Computed values

Calculations on Hf3Ti2N5 (R-3m) (under uniaxial strain of -2% in the [0001] direction) with rev-vdW-DF2 yield a density of states within about 0.2 eV of the Fermi level of 0.342 states/eV per atom.
Calculations on vacancy-ordered double perovskite potassium hexabromostannate(IV) (Fm-3m) (+0.8% isotropic strain within the (001) plane) with GGA-PBEsol yield an energy relative to the unstrained cell of 0.160 meV/atom and a mean in-plane stress, positive in tension of 0.138 GPa.
With GGA-PBE, we obtain for disodium carbonate (C2/m) (remark: doubtful) a hole mass (harmonic mean over directions) of 3.106 m_e.
Calculations on yttrium orthochromite (R-3c) with WC+U yield a largest spin moment on one atom of 2.615 μB. Experiment gives YCrO3 (orthorhombic perovskite, Pnma) an ordered moment of 3 μB (for Cr, neutron diffraction).
Calculations on TiSi4C5 (P3m1) with PET-OMat-S (machine-learned potential) yield a bulk modulus of 191 GPa.
With GGA-PBE, we obtain for ScAl5WO12 (P1) a calculated smallest direct gap of 3.067 eV.
With r²SCAN, we obtain for Mg2SnSiO6 (R3) (-1.5% biaxial strain in the (0001) plane) a volume of 9.7 Å³/atom.
Calculations on SiC (P63mc) (+1% biaxial strain in the (0001) plane, other dimensions held) with PET-OMat-S (machine-learned potential) yield an energy relative to the unstrained cell of 3.713 meV/atom and a mean in-plane stress, positive in tension of 5.535 GPa.
Calculations on columbium carbide (P63/mmc) (using the NbN cell parameters) with PET-OMAD-S (machine-learned potential) (remark: without LO-TO splitting) yield a top optical phonon of 688 cm-1.
Calculations on TaNbN2 (Amm2) (Amm2 order with 58% unlike pairs) with GGA-PBEsol yield a density of states within about 0.4 eV of the Fermi level of 0.095 states/eV per atom.
Calculations on beta-tridymite silicon(IV) oxide (at p = 2 GPa) with GLLB-SC yield a calculated band gap of 10.25 eV. Measurements on SiO2 (quartz, P3121) at ambient pressure find a band gap of 9.0 eV (approximate).
With r²SCAN, we obtain for GaAl4P5 (Imm2) (under uniaxial strain of +1% in the [010] direction) a hole mass (harmonic mean over directions) of 0.336 m_e.